- MoLi₆O₆ (R-3): PBEsol calculated minimum direct energy gap 2.800 eV
- CuHfGe (P6₃/mmc): HSE06 calculated VBM–CBM gap 0.00 eV
- RuScSr₂O₆ (P4/mmm): PBEsol calculated VBM–CBM gap 0.00 eV
- ordered Cd₀.₂₅Hg₀.₂₅Zn₀.₅Te (Pm), biaxially strained by -2.4% in the (001) plane: PBEsol volume 30.3 Å3/atom
- ZrPdSi (P-62m): PET-OMat-S (machine-learned potential) Voigt–Reuss–Hill shear modulus 70.13 GPa, isotropic Young's modulus in the Voigt–Reuss–Hill (VRH) scheme 182.1 GPa, elastic tensor component C11 228.3 GPa, elastic tensor component C12 107.8 GPa, elastic tensor component C13 117.1 GPa, elastic tensor component C33 214.1 GPa
- Al₅Ga₃N₇Sb (P3m1): PET-MAD-S 1.6 (machine-learned potential) Voigt–Reuss–Hill shear modulus 39.70 GPa, isotropic Young's modulus in the Voigt–Reuss–Hill (VRH) scheme 107.7 GPa, elastic tensor component C11 290.9 GPa, elastic tensor component C12 100.4 GPa, elastic tensor component C13 38.20 GPa, elastic tensor component C33 217.1 GPa
- In2CN2O2 (P-3m1): PBEsol+SOC calculated VBM–CBM gap 2.00 eV
- ordered In₀.₂Al₀.₈P₀.₈As₀.₂ (I-4), with the lattice vectors of GaAl₄P₄As: r2SCAN elastic tensor component C33 141.1 GPa, elastic tensor component C44 62.83 GPa, ν_VRH 0.297, polycrystalline longitudinal elastic wave velocity vl 6.976 km/s, vt (polycrystal) 3.747 km/s, Debye temperature (elastic) 452.3 K